Calculated properties

Task: estimate the r²SCAN with the coupling to phonons result for LiB2C2 (P-3m1, No. 164).
Answer: linear specific heat coefficient at the r2SCAN level 6.04 mJ/(mol K²)

Task: estimate the r²SCAN with the coupling to phonons result for Ac3ThBi4 (C2/m, No. 12).
Answer: linear specific heat coefficient at the r2SCAN level 7.04 mJ/(mol K²)

Q: What does r²SCAN with the coupling to phonons give for LaBi2 (C2/m, No. 12)?
A: The linear specific heat coefficient at the r2SCAN level is 4.08 mJ/(mol K²).

Task: estimate the r²SCAN with the coupling to phonons result for Sc4InSe6 (Cmcm, No. 63).
Answer: linear specific heat coefficient at the r2SCAN level 8.60 mJ/(mol K²)